First-principles data

## AgCuO [Cmme]
LDA results
density: 7.396 g/cm³
mean distance to the nearest neighbour: 1.885 Å
lattice constant a: 5.847 Å
lattice constant b: 7.489 Å
lattice constant c: 3.844 Å
mean distance from the Ag site to its 2 nearest neighbours: 2.071 Å

## Ba2La2CuO6 [I4/mmm]
PBEsol results
density: 6.436 g/cm³
mean distance to the nearest neighbour: 2.235 Å
lattice constant a: 3.737 Å
lattice constant c: 26.32 Å
mean distance from the Cu site to its 4 nearest neighbours: 1.868 Å